{"formula": "FrYMnSe3", "sg": "Cmcm", "xc": "r²SCAN+rVV10 shifted to the HSE06 gap", "direct absorption onset at α = 1 μm⁻¹ [eV]": 3.16, "calculated absorption onset energy minus bandgap [eV]": 0.16, "direct absorption onset at α = 10 μm⁻¹ [eV]": 3.26, "absorption coefficient at 589 nm from direct transitions [per μm]": 0.00, "ideal solar cell efficiency for a 0.5 μm thick absorber with direct absorption only [%]": 3.1}
{"formula": "C13H7Cl3O2", "sg": "P-1", "xc": "r²SCAN+rVV10 shifted to the HSE06 gap", "direct absorption onset at α = 1 μm⁻¹ [eV]": 4.34, "calculated absorption onset energy minus bandgap [eV]": 0.09, "direct absorption onset at α = 10 μm⁻¹ [eV]": 4.51, "absorption coefficient at 589 nm from direct transitions [per μm]": 0.00, "ideal solar cell efficiency for a 0.5 μm thick absorber with direct absorption only [%]": 0.0}
{"formula": "BaTiO3", "sg": "C2/c", "xc": "r²SCAN shifted to the HSE06 gap", "direct absorption onset at α = 1 μm⁻¹ [eV]": 5.84, "calculated absorption onset energy minus bandgap [eV]": 0.03, "direct absorption onset at α = 10 μm⁻¹ [eV]": 5.93, "absorption coefficient at 589 nm from direct transitions [per μm]": 0.00, "ideal solar cell efficiency for a 0.5 μm thick absorber with direct absorption only [%]": 0.0}
{"formula": "C14H16S4", "sg": "P-1", "xc": "r²SCAN+rVV10 shifted to the HSE06 gap", "direct absorption onset at α = 1 μm⁻¹ [eV]": 3.20, "calculated absorption onset energy minus bandgap [eV]": 0.12, "direct absorption onset at α = 10 μm⁻¹ [eV]": 3.45, "absorption coefficient at 589 nm from direct transitions [per μm]": 0.00, "ideal solar cell efficiency for a 0.5 μm thick absorber with direct absorption only [%]": 2.8}
{"formula": "CsGaH3", "sg": "P-1", "xc": "r²SCAN shifted to the HSE06 gap", "direct absorption onset at α = 1 μm⁻¹ [eV]": 4.23, "calculated absorption onset energy minus bandgap [eV]": 0.11, "direct absorption onset at α = 10 μm⁻¹ [eV]": 4.67, "absorption coefficient at 589 nm from direct transitions [per μm]": 0.00, "ideal solar cell efficiency for a 0.5 μm thick absorber with direct absorption only [%]": 0.0}
{"formula": "C6H10AuCl", "sg": "P41", "xc": "r²SCAN+rVV10 shifted to the HSE06 gap", "direct absorption onset at α = 1 μm⁻¹ [eV]": 4.74, "calculated absorption onset energy minus bandgap [eV]": 0.08, "direct absorption onset at α = 10 μm⁻¹ [eV]": 5.15, "absorption coefficient at 589 nm from direct transitions [per μm]": 0.00, "ideal solar cell efficiency for a 0.5 μm thick absorber with direct absorption only [%]": 0.0}
{"formula": "Pb2ZrTiO6", "sg": "R3", "xc": "r²SCAN shifted to the HSE06 gap", "direct absorption onset at α = 1 μm⁻¹ [eV]": 4.00, "calculated absorption onset energy minus bandgap [eV]": 0.09, "direct absorption onset at α = 10 μm⁻¹ [eV]": 4.52, "absorption coefficient at 589 nm from direct transitions [per μm]": 0.00, "ideal solar cell efficiency for a 0.5 μm thick absorber with direct absorption only [%]": 0.0}
{"formula": "RaMnH9", "sg": "P63/mmc", "xc": "r²SCAN shifted to the HSE06 gap", "direct absorption onset at α = 1 μm⁻¹ [eV]": 4.75, "calculated absorption onset energy minus bandgap [eV]": 0.27, "direct absorption onset at α = 10 μm⁻¹ [eV]": 4.98, "absorption coefficient at 589 nm from direct transitions [per μm]": 0.00, "ideal solar cell efficiency for a 0.5 μm thick absorber with direct absorption only [%]": 0.0}